DFT results

We ran HSE03 on a (110) film of Ba2ZnIn (about 14 Å thick, with Ca for the outermost Ba) and found that its calculated bandgap is 0.00 eV.